HSE predicts that the nitrogen-vacancy pair (NO–VO) in m-HfO2 (charge 0, spin 1/2, on the O site with 4 Hf at a mean 2.20 Å and the O site with 3 Hf at a mean 2.08 Å, about C1 symmetry, nucleus: Hf with 5 O at 2.05 to 2.25 Å and 1 N at 2.08 Å, 3.44 Å from the atom with the most spin) (remark: hardly checked against measurements for such a metal; the orbital term is left out, and may be large; the isotropic part lacks core polarization) has an isotropic ¹⁷⁷Hf hyperfine coupling a of 37.0 MHz and an axial ¹⁷⁷Hf hyperfine coupling b (A∥ = a + 2b) of 7.33 MHz.